DFT results

Task: estimate the r2SCAN and r2SCAN+rVV10 result for BaZnGeSe₄ (space group Ama2, no. 40) (remark: signs depend on the cell's orientation).
Answer: Pockels coefficient (r42) 4.12 pm/V, Pockels coefficient (r51) -4.05 pm/V, Pockels coefficient (r23) 4.02 pm/V, Pockels coefficient (r13) -3.93 pm/V and Pockels coefficient (r33) 0.24 pm/V

Q: What does r2SCAN give for RbCd(NO₂)₃ (space group R3, no. 146) (remark: signs depend on the cell's orientation)?
A: The Pockels coefficient (r33) is 3.50 pm/V, the Pockels coefficient (r13) is 1.39 pm/V, the Pockels coefficient (r51) is 1.13 pm/V, the Pockels coefficient (r41) is -1.07 pm/V, the Pockels coefficient (r11) is -0.16 pm/V and the Pockels coefficient (r22) is 0.11 pm/V.

Task: estimate the r2SCAN result for PtSi₃As₂ (space group P1, no. 1) (remark: signs depend on the cell's orientation).
Answer: Pockels coefficient (r63) -0.78 pm/V, Pockels coefficient (r22) 0.53 pm/V, Pockels coefficient (r32) 0.47 pm/V, Pockels coefficient (r11) -0.45 pm/V, Pockels coefficient (r43) 0.32 pm/V and Pockels coefficient (r23) -0.30 pm/V

Task: estimate the r2SCAN and r2SCAN+rVV10 result for ordered Mg₀.₅Cd₀.₅Se (space group P4̄m2, no. 115) (remark: signs depend on the cell's orientation).
Answer: Pockels coefficient (r51) 2.35 pm/V and Pockels coefficient (r13) 2.08 pm/V